Formula, Symmetry, Method, Result
NpSi3, Pm-3m, r2SCAN meta-GGA, real permittivity ε′ at 633 nm -10; ε2 at 633 nm 47
Zn3Rh2Ba2, C2/m, r2SCAN meta-GGA, 5d-projected local density of states at the Fermi level per eV per barium atom 0.63; 4d-projected local density of states at the Fermi level per eV per rhodium atom 0.49; 3d-projected local density of states at the Fermi level per eV per zinc atom 0.011
CrOF, Pmmn, r2SCAN+U+rVV10, average partial charge on chromium by Bader partitioning 1.93 e; average partial charge on oxygen by Bader partitioning -1.21 e; average partial charge on fluorine by Bader partitioning -0.72 e
Ba4GeSI2, P2/m, r2SCAN+rVV10, DOS(EF) (with SOC) 0.06 per eV per atom